DFT results

According to DFT-HSE06, MgLiKTe2 [P2/m] has a computed band-gap energy of 3.07 eV.
According to DFT-HSE06, SnIn2O5 [Pnnm] has a computed band-gap energy of 2.62 eV.
According to band alignment in G0W0 (on r2SCAN's bands), the (01-2) Zr3Ho4O12 surface [P-1] (remark: 4f levels left out) has a G₀W₀ ionization energy (IE) of the lowest-energy facet of 7.94 eV and a depth of the G0W0 conduction band minimum below the vacuum level at the most stable surface of 1.50 eV.
According to the study of doping limits (r2SCAN+rVV10, against HSE06's band edges), lithium borocarbide [P6_3/mmc] has an n-type doping limit (E_CBM − EF) of -1.05 eV and an EF − EV at the p-type doping limit of -0.66 eV.
According to r2SCAN+rVV10, anti-K2NiF4-type Bi2Ca4O has a ρ of 5.40 g/cm^3, a decomposition energy (negative if stable) of -65 meV/atom and a cohesion energy of 4.16 eV per atom.
According to r2SCAN+rVV10, against HSE06's band edges, an antimony-on-tellurium substitution in AlInCu2Te4 [I-4] has a deepest defect level measured from the nearest band edge of 0.19 eV and an EA − EV of the dopant of 0.19 eV.
According to DFT-r2SCAN, Rh2MnGa [Fm-3m] has a ρ of 10.03 g/cm^3, a decomposition energy (negative if stable) of -35 meV/atom and a DOS at EF of 0.32 per eV per atom.
According to G0W0@r2SCAN, with the vacuum from r2SCAN, the (110) Ga2MgGeN4 surface [I-42m] (remark: from the mean of two faces 0.9 eV apart) has a depth of the G0W0 conduction band minimum below the vacuum level at the most stable surface of 3.24 eV and a G₀W₀ ionization energy (IE) of the lowest-energy facet of 7.03 eV.
According to DFT-r2SCAN, ReU2 [C2/m] has a bulk modulus B of 185 GPa.
At the DFT-r2SCAN level, cubic perovskite BaNbO3 [Pm-3m] shows a γ (most stable face and termination) of 0.72 J/m2.
At the r2SCAN+U level, Ti6Sr2O13 [C2/m] shows a shear modulus of elasticity of 62 GPa and a Young's modulus (Y) of 161 GPa.
At the DFT-r2SCAN level, CaTcO3 [Pnma] shows a bulk modulus B of 190 GPa.
According to DFT-r2SCAN, the (012) MoZrN2 surface [Pnma] has a specific surface energy of 2.17 J/m2.
At the r2SCAN+rVV10 level, a neutral tellurium vacancy in La2SbTe3 [P4/nmm] shows a change in total cell magnetization due to one vacancy of 0.00 μB.
At the DFT-r2SCAN level, TiHfSb [Pnma] shows a maximum local magnetic moment of 0.56 μB, a magnetization of 0.00 T, a modulus of the electron spin polarization P(EF) of 0.00 % and an energetic preference for ferromagnetism over the lowest-lying alternative ordering of -6 meV per magnetic atom.
According to DFT-HSE06, Cd3Se2S [Cc] has a cell volume per atom of 27.8 Å3/atom.
At the r2SCAN+rVV10 level, Ba3CaZn2 [P4mm] shows a ρ of 4.13 g/cm^3, a decomposition energy (negative if stable) of 26 meV/atom, a cohesion energy of 2.17 eV per atom and a DOS at EF of 0.92 per eV per atom.
According to r2SCAN+rVV10, BiAg2BaSb [P4/nmm] has an enthalpy of formation of -0.56 eV per atom.
At the DFT-HSE06 level, NbNiLiO4 [P4_322] shows a cell volume per atom of 10.8 Å3/atom.
At the DFT-r2SCAN level, a neutral Se vacancy in Sc5SiSe5 [C2/m] (Se-rich) shows a formation energy of 4.23 eV.
At the the study of a defect (r2SCAN, against HSE06's band edges) level, an interstitial arsenic atom in ordered Sc0.125Ga0.875N [Cm] shows a defect formation energy E_f (EF at midgap, most favorable chemical potentials) of 7.25 eV and an interstitial E_f at EF = Eg/2 (elemental chemical potential) of 6.62 eV.
At the DFT-r2SCAN level, GaBa3N3 [P6_3/m] shows an enthalpy of formation of -0.69 eV per atom.
According to r2SCAN+rVV10, Ga2Ni4La3 [C2/m] has a shear modulus of elasticity of 22 GPa and a Young's modulus (Y) of 62 GPa.
At the DFT-r2SCAN level, Pt2MnTi [P4/mmm] shows an enthalpy of formation of -0.86 eV per atom.
According to DFT-r2SCAN, the (10-2) ZnAg2SiS4 surface [Pc] has a specific surface energy of 0.44 J/m2.
At the r2SCAN+rVV10 level, ordered Mg0.4Cd0.6S [I-4m2] shows a net magnetization of 0.00 Bohr magnetons per atom.
According to r2SCAN+rVV10, ZnHf3N [Cmcm] has a net magnetization of 0.00 Bohr magnetons per atom.
At the r2SCAN+rVV10 level, GaGeS [P-3m1] shows an enthalpy of formation of -0.47 eV per atom.
At the DFT-r2SCAN level, the (-211) Ga2La13 surface [P-1] shows a specific surface energy of 0.73 J/m2.
At the DFT-r2SCAN level, FeVO4 [Cc] shows a shear modulus of elasticity of 60 GPa and a Young's modulus (Y) of 154 GPa.
According to r2SCAN+rVV10, ZnBa2Si2O7 [C2/c] has a ρ of 4.78 g/cm^3, a decomposition energy (negative if stable) of -25 meV/atom and a cohesion energy of 6.00 eV per atom. When ZnBa2Si2O7 (C2/c) is measured, the density is 4.75 g/cm³ (Eu-doped).
According to DFT-r2SCAN, Al6PtLu17O36 [P1] has a bulk modulus B of 175 GPa.